Computed values

Calculations on Mn substituting for Ir at the IrAl(110)/Ta-terminated WC-type TaN(0001) coincidence interface (site of lowest segregation energy, one solute atom per 1.14 nm², near-coincidence match of 9:16 surface cells, in-plane rotation 5.9°, misfit accommodated by straining TaN -0.4% and -4.2%) with DFT-r2SCAN (remark: an idealized interface, with no sites tried inside the TaN) yield a shortest Mn-Al distance from the solute of 2.58 Å, a shortest Mn-Ta distance from the solute of 2.66 Å, a shortest Mn-Ir distance from the solute of 3.02 Å, a Hirshfeld magnetic moment of the Mn solute of 3.01 μB and a Voronoi volume of the Mn solute of 14.8 Å³.